DFT results

| formula | space group | case | method | result |
|---|---|---|---|---|
| tetragonal FeGa | P4/mmm | (110)-oriented surface | r²SCAN | surface energy γ 1.45 J m-2 |
| orthorhombic NiSiW | Pnma | - | r²SCAN | atomic volume 12.5 Å³/atom |
| trigonal N₃Ta₅ | P31m | - | r²SCAN | atomic volume 12.7 Å³/atom |
| tetragonal Al₂MgTe₄ | I4̄ | - | evGW0 from r2SCAN | minimum direct band gap (evGW0) 3.66 eV |
| tetragonal Al₂GeSb₂ | P4/nmm | - | r2SCAN+rVV10 | heat of formation 0.07 eV per atom |
| tetragonal AgBSe₂ | I4̄2d | - | r2SCAN+rVV10 | calculated density 6.09 g/cm³; cohesive energy 3.85 eV per atom |
| triclinic As₈CdPb | P1̄ | - | r2SCAN+rVV10 | atomic volume 26.0 Å³/atom |
| rhombohedral Na₃SbSe₃Te | R3m | - | r2SCAN+rVV10 | net magnetization 0.00 μ_B/atom |